Calculated properties

With r2SCAN+rVV10, we obtain for a 6-atom Nb cluster on bare TiC(100) (lowest form found, unreacted with the surface) (remark: this method missed its lab check; rests on an intact structure that is metastable against reacting with the surface) a binding energy relative to separate adsorbed clusters of 3 and 3 atoms (positive if bound) of 2.30 eV.